* TiN(001) on zircon-type HfSiO4(100): r²SCAN+rVV10 with HSE06 band edges Schottky barrier to the conduction band 1.69 eV